Calculated properties

* B20 NiSi: DFT-PBEsol formation energy -0.50 eV/atom [experimental value: NiSi (Pnma): formation enthalpy -89.6 kJ/mol (298 K)]
* tetragonal ScMgCo4B4 (space group P4/mmm): DFT-r2SCAN formation energy -0.38 eV/atom
* orthorhombic LiLaPd2 (space group Pmmn): DFT-r2SCAN formation energy -0.65 eV/atom
* orthorhombic Ba2CuSi (space group Amm2): DFT-r2SCAN formation energy -0.29 eV/atom
* orthorhombic YbIrSb (space group Pnma): DFT-r2SCAN formation energy -0.87 eV/atom
* cubic PdAl (space group P213): DFT (LDA) formation energy -0.96 eV/atom [experimental value: PdAl (phase not stated): formation enthalpy -180 kJ/mol, or -0.95 eV/atom]
* tetragonal LaPdSb2 (space group P4/nmm): DFT-r2SCAN formation energy -0.98 eV/atom
* hexagonal GdInO3 (space group P63cm): r2SCANh formation energy -2.80 eV/atom